First-principles data

formula; system; method; remark; result
clean a-HfO₂; 1.19 nm² cell; HSE06-D3(BJ)//r2SCAN+rVV10; one patch of a glass that a learned potential made; "highest occupied level of the slab (relative to vacuum) -7.79 eV; lowest unoccupied level of the slab (relative to vacuum) -2.43 eV"
(111)-oriented Si with 100% of its top-layer atoms carrying one CH₃ apiece; etch step (*Si)3Si(CH3) + HF(g) + HF(g) → (*Si)2SiF(CH3) + *SiH + HF(g) (HF breaking the Si-Si back bond, with a second HF as the proton's relay), 1.15 nm² cell; r2SCAN+rVV10; its k-points omit Γ, so the gap may be too wide; "highest occupied level of the slab (before the step, relative to vacuum) -4.10 eV; lowest unoccupied level of the slab (before the step, relative to vacuum) -2.71 eV; highest occupied level of the slab (after the step, with any gaseous product gone, relative to vacuum) -4.23 eV; lowest unoccupied level of the slab (after the step, with any gaseous product gone, relative to vacuum) -2.78 eV"
β-Si₃N₄(0001) (NH₂: 6.0/nm², NH: 6.0/nm²); reaction N-H* + SiH3(NMe2) → N-SiH3* + HNMe2 (first ligand exchange), 1.50 nm² cell; r2SCAN+rVV10; -; "highest occupied level of the slab (after the step, with any gaseous product gone, relative to vacuum) -4.54 eV; lowest unoccupied level of the slab (after the step, with any gaseous product gone, relative to vacuum) -0.65 eV; change in the cell's outward dipole (after the step, with any gaseous product gone, from the surface before the step) -0.25 e Å"
amorphous SiO₂ with 4.1 × 10¹⁴ Si-CH₃ groups/cm²; etch step (*O)3Si(CH3) + HF(g) + H2O(g) → (*O)2SiF(CH3) + *OH + H2O(g) (HF breaking the Si-O back bond, with H2O as the proton's relay), at the Si that starts bonded to O at 1.61, O at 1.64, O at 1.66 and C at 1.84 Å, whose 1.66 Å bond breaks, 1.45 nm² cell; r2SCAN+rVV10; "may include the release of crowding strain; one patch of a glass that a learned potential made; one site of one small amorphous model"; "highest occupied level of the slab (after the step, with any gaseous product gone, relative to vacuum) -7.09 eV; lowest unoccupied level of the slab (after the step, with any gaseous product gone, relative to vacuum) -1.26 eV; change in the cell's outward dipole (after the step, with any gaseous product gone, from the surface before the step) -0.11 e Å"
hydrogen-passivated Ge(100)-2×1 surface with one hydrogen atom on each dimer atom; "etch step (*Ge)2GeF2 + HF(g) + H2O(g) → (*Ge)GeF3 + *GeH + H2O(g) (HF breaking the Ge-Ge back bond, with H2O as the proton's relay; once the site has reacted with 1 HF), 1.28 nm² cell"; r2SCAN+rVV10; its k-points omit Γ, so the gap may be too wide; "highest occupied level of the slab (before the step, relative to vacuum) -5.26 eV; lowest unoccupied level of the slab (before the step, relative to vacuum) -3.79 eV; highest occupied level of the slab (after the step, with any gaseous product gone, relative to vacuum) -5.47 eV"
amorphous Al₂O₃ surface with an OH density of 7.2 nm⁻²; inhibitor layer of ethanethiol (bound by EtSH + OH* → C2H5S* + H2O), 1.11 nm² cell, 0.9 molecules per nm²; r2SCAN+rVV10; "one patch of a glass that a learned potential made; the slab has a lower form"; "highest occupied level of the slab (relative to vacuum) -5.32 eV; lowest unoccupied level of the slab (relative to vacuum) -2.24 eV"